{"compound": "C2 Hf1 Si1", "space_group": "P63mc", "method": "PET-OMat-S+D3(BJ) (machine-learned potential)", "volume [Å³/atom]": 13.1}
{"compound": "C1 I1 Y1", "system": "atomically thin sheet, uniaxial ΔL/L_0 = +4.5% along the in-plane direction orthogonal to a shortest lattice vector", "method": "LDA", "work function [eV]": 4.78}
{"compound": "Ge1 Si2", "space_group": "I-4m2", "method": "PBE0@PBE", "calculated band gap [eV]": 1.67}
{"compound": "Al1 C1 N2 Ta2", "space_group": "Pm", "method": "rSCAN", "density of states within about 0.2 eV of the Fermi level [states/eV per atom]": 0.329}
{"compound": "AgAl4", "space_group": "P-6m2", "system": "-2% biaxial strain in the (11-20) plane", "method": "revPBE", "density of states within about 0.2 eV of the Fermi level [states/eV per atom]": 0.371}
{"compound": "Mo1 Nb1 Se3 Te1", "system": "atomically thin sheet", "method": "optB88-vdW", "density of states within about 0.2 eV of the Fermi level [states/eV per atom]": 0.683}
{"compound": "Hf1 O6 Pb2 Zr1", "space_group": "P4mm", "method": "LDA", "volume [Å³/atom]": 13.8}
{"compound": "Bi1 Sb1 Se3", "space_group": "Cc", "method": "PBEsol", "density [g/cm³]": 7.005, "mean distance to the nearest neighbour [Å]": 2.718, "lattice constant a [Å]": 10.49, "lattice constant b [Å]": 7.451, "lattice constant c [Å]": 7.254, "β of the conventional cell [°]": 108.3}
{"compound": "SnGe3Se4", "space_group": "Cmmm", "method": "PBEsol", "calculated band gap [eV]": 0.00}
{"compound": "cubic perovskite BaZrO3", "system": "at 6 GPa", "method": "GLLB-SC", "electron effective mass [m_e]": 0.57}
{"compound": "Li2MgMn3O8", "space_group": "R-3m", "system": "+2.4% uniaxial strain along [0001]", "method": "PBEsol", "volume [Å³/atom]": 9.9}
{"compound": "sodalite-type MgO", "method": "HSE06@PBE", "calculated smallest direct gap [eV]": 4.499, "experimental value": "MgO (rock-salt, Fm-3m): band gap = 7.8 eV (approximate)"}
{"compound": "Br3 Fe1", "space_group": "R-3", "system": "(0001) in-plane biaxial strain of +1.2%", "method": "rVV10", "remark": "without LO-TO splitting", "highest zone-center phonon [cm-1]": 202}
{"compound": "Sr2SnTiO6", "space_group": "Amm2", "method": "r2SCAN", "remark": "doubtful: it includes the strain energy of another functional's geometry", "formation energy [eV/atom]": -2.98}
{"compound": "Ag1 Au2 Sb1", "space_group": "R-3m", "system": "at 4.5 GPa", "method": "optB88-vdW", "calculated band gap [eV]": 0.00}
{"compound": "ordered Mg0.25Zn0.75O", "space_group": "P3m1", "system": "(11-20) in-plane biaxial strain of +1.2%", "method": "PET-OMat-S (machine-learned potential)", "lowest optical phonon at the zone centre (negative if imaginary) [cm⁻¹]": 73.68}